## Nb₂SiGeSe₂ (space group P4̄m2, tetragonal)
optB88-vdW results
remark: doubtful: the reference from which the result counts may be unsound
energy of mixing from NbSiSe and NbGeSe in the P4/nmm structure: 8.328 meV/atom